gaseous La(NMe2)2(OH)⁻ (doublet, anion of: bis(dimethylamido)(hydroxo)lanthanum) was studied in ωB97X-D3(BJ), where its distance from central La to ligand N equals 2.348 Å, its r(La-O) equals 2.224 Å, its N–La–N valence angle equals 105 degrees, its smallest N–La–O bond angle equals 109 degrees and its largest angle subtended at La by N and O equals 111 degrees.